PBEsol predicts that Si: silicon with 1 P added and 3 Si removed, in charge state −1, structure f789f9 has an energy relative to the starting structure of -0.38 eV.